crystal	system	functional	remark	result
amorphous ternary oxide containing indium and zinc in a mole ratio of 1 to 5	Zn atom (bonded to 4 O; 3.53 Å from the defect) at an O vacancy holding two H (charge 0; as two H on metals; the missing O was bonded to 1 In and 3 Zn; nearest metals Zn at 2.0 Å, Zn at 2.1 Å, In at 2.4 Å, Zn at 2.6 Å and Zn at 2.6 Å)	DFT-r2SCAN	such values missed their lab check; a learned potential made the glass	QCC C_Q for Zn-67 13.2 MHz; EFG asymmetry parameter η 0.55
amorphous-phase InGaZnO4	Zn atom (bonded to 4 O and 1 H; to 4 O without the defect; 1.99 Å from the defect) at interstitial H (charge -1; as H on metal; nearest metals In at 1.8 Å, Zn at 2.0 Å, Ga at 2.9 Å, Ga at 3.0 Å and Ga at 3.2 Å)	LAK on r2SCAN geometries	such values missed their lab check; a learned potential made the glass; usually not the lowest form at this charge; includes a lasting rearrangement of the glass	QCC C_Q for Zn-67 22.1 MHz
a-In–Ga–Zn–O with cation ratio In:Ga:Zn = 1:1:4	Zn atom (neighbours O at 1.94, 1.96 and 2.09 Å; H at 1.75 Å; nearest metal In at 3.02 Å; 1.75 Å from the defect) at an O vacancy holding one H (charge +1; as H on metal; the missing O was bonded to 1 In and 2 Zn; nearest metals Zn at 1.8 Å, In at 2.0 Å, Zn at 3.0 Å, Zn at 3.1 Å and Ga at 3.1 Å)	DFT-r2SCAN	such values missed their lab check; a learned potential made the glass	QCC C_Q for Zn-67 -17.7 MHz; EFG asymmetry parameter η 0.61
amorphous In-Ga-Zn oxide (In:Ga:Zn = 1:3:2)	Zn atom (bonded to 5 O; to 4 O without the defect; 3.79 Å from the defect) at an O vacancy (charge +2; the missing O was bonded to 1 In, 1 Ga and 1 Zn; nearest metals Zn at 1.7 Å, Ga at 2.0 Å, In at 2.3 Å, Ga at 2.6 Å and Ga at 2.8 Å)	HSE06 on r2SCAN geometries	such values missed their lab check; a learned potential made the glass	QCC C_Q for Zn-67 21.7 MHz
a-In–Ga–Zn–O with cation ratio In:Ga:Zn = 10:1:1	Zn atom (bonded to 4 O; to 5 O without the defect; 3.95 Å from the defect) at an O vacancy (charge +2; the missing O was bonded to 2 In and 1 Ga; nearest metals In at 2.0 Å, In at 2.2 Å, Ga at 2.3 Å, In at 3.6 Å and Zn at 3.8 Å)	HSE06 on r2SCAN geometries	such values missed their lab check; a learned potential made the glass; includes a lasting rearrangement of the glass	QCC C_Q for Zn-67 30.6 MHz
a-In–Ga–Zn–O with cation ratio In:Ga:Zn = 3:1:2	Zn atom (bonded to 5 O; 2.94 Å from the defect) at interstitial H (charge -1; as H on metal; nearest metals Ga at 1.8 Å, In at 1.8 Å, Zn at 2.9 Å, In at 3.0 Å and In at 3.3 Å)	LAK on r2SCAN geometries	such values missed their lab check; a learned potential made the glass; usually not the lowest form at this charge; the sign means little, as η is near 1	QCC C_Q for Zn-67 19.6 MHz
a-In–Ga–Zn–O with cation ratio In:Ga:Zn = 4:2:3	Zn atom (bonded to 4 O; 3.42 Å from the defect) at interstitial H (charge -1; as H on metal; nearest metals In at 1.8 Å, Zn at 2.3 Å, In at 2.8 Å, Zn at 3.0 Å and Zn at 3.1 Å)	DFT-r2SCAN	such values missed their lab check; a learned potential made the glass; usually not the lowest form at this charge	QCC C_Q for Zn-67 27.9 MHz; EFG asymmetry parameter η 0.27
amorphous In-Ga-Zn oxide (In:Ga:Zn = 5:1:3)	Zn atom (bonded to 5 O at 1.99 to 2.14 Å), defect-free, quenched sample 3	LAK on r2SCAN geometries	such values missed their lab check; a learned potential made the glass	QCC C_Q for Zn-67 17.2 MHz
amorphous ternary oxide containing indium and zinc in a mole ratio of 1 to 3	Zn atom (bonded to 4 O; 2.42 Å from the defect) at interstitial H (charge +1; as a hydroxyl; nearest metals Zn at 2.3 Å, Zn at 2.4 Å, Zn at 2.4 Å, Zn at 2.6 Å and Zn at 2.6 Å)	DFT-r2SCAN	such values missed their lab check; a learned potential made the glass; the sign means little, as η is near 1	QCC C_Q for Zn-67 15.1 MHz; EFG asymmetry parameter η 0.95
amorphous In-Zn oxide (In:Zn = 2:1)	Zn atom (bonded to 4 O at 1.95 to 2.05 Å) (the higher in coupling of 2 such), defect-free, quenched sample 1	HSE06 on r2SCAN geometries	such values missed their lab check; a learned potential made the glass	QCC C_Q for Zn-67 20.0 MHz
a-In–Ga–Zn–O with cation ratio In:Ga:Zn = 2:1:2	Zn atom (bonded to 4 O at 1.91 to 2.06 Å), quenched sample no. 3, free of defects	DFT-r2SCAN	such values missed their lab check; a learned potential made the glass	QCC C_Q for Zn-67 19.7 MHz; EFG asymmetry parameter η 0.56
amorphous ternary oxide containing gallium and zinc in a mole ratio of 1 to 5	Zn atom (bonded to 4 O at 1.91 to 2.04 Å), quenched sample no. 1, free of defects	LAK on r2SCAN geometries	such values missed their lab check; a learned potential made the glass	QCC C_Q for Zn-67 18.4 MHz
amorphous ternary oxide containing gallium and zinc in a mole ratio of 1 to 1	Zn atom (bonded to 4 O and 1 H; to 4 O without the defect; 1.63 Å from the defect) at an O vacancy holding one H (charge +1; as H on metal; the missing O was bonded to 1 Ga and 3 Zn; nearest metals Zn at 1.7 Å, Zn at 1.8 Å, Zn at 2.6 Å, Ga at 3.2 Å and Ga at 3.2 Å)	DFT-r2SCAN	such values missed their lab check; a learned potential made the glass; includes a lasting rearrangement of the glass	QCC C_Q for Zn-67 10.6 MHz; EFG asymmetry parameter η 0.80
amorphous In-Ga-Zn oxide (In:Ga:Zn = 1:1:2)	Zn atom (bonded to 4 O; 3.92 Å from the defect) at an O vacancy holding one H (charge +1; as H on metal; the missing O was bonded to 1 In, 1 Ga and 1 Zn; nearest metals Ga at 1.6 Å, In at 2.1 Å, Zn at 2.4 Å, Zn at 3.2 Å and Zn at 3.3 Å)	DFT-r2SCAN	such values missed their lab check; a learned potential made the glass; the sign means little, as η is near 1	QCC C_Q for Zn-67 -10.7 MHz; EFG asymmetry parameter η 0.90
a-In–Ga–Zn–O with cation ratio In:Ga:Zn = 1:3:6	Zn atom (bonded to 4 O; 3.98 Å from the defect) at an O vacancy (charge +2; the missing O was bonded to 1 Ga and 2 Zn; nearest metals Zn at 1.9 Å, Ga at 2.4 Å, Zn at 2.5 Å, Ga at 2.8 Å and Zn at 3.6 Å)	DFT-r2SCAN	such values missed their lab check; a learned potential made the glass; the sign means little, as η is near 1	QCC C_Q for Zn-67 21.2 MHz; EFG asymmetry parameter η 0.99
amorphous In-Ga-Zn oxide (In:Ga:Zn = 5:1:6)	Zn atom (bonded to 4 O; 3.75 Å from the defect) at an O vacancy (charge +2; the missing O was bonded to 1 In and 3 Zn; nearest metals Zn at 1.8 Å, Zn at 2.4 Å, Zn at 2.5 Å, Zn at 2.9 Å and In at 3.2 Å)	HSE06 on r2SCAN geometries	such values missed their lab check; a learned potential made the glass	QCC C_Q for Zn-67 13.6 MHz